Calculated properties

Calculations on a Li–Si defect pair (Li_Ga–Si_Ga) in β-Ga₂O₃ in C2/m (charge +1, spin 1, on the Ga site with 4 O at a mean 1.84 Å and the Ga site with 4 O at a mean 1.84 Å, about C1 symmetry) with PBEsol on HSE06 geometries yield a net spin on all the Ga atoms of -0.03 electrons, a net spin on all the Li atoms of -0.01 electrons, a net spin on all the O atoms of 2.04 electrons and a net spin on all the Si atoms of 0.00 electrons.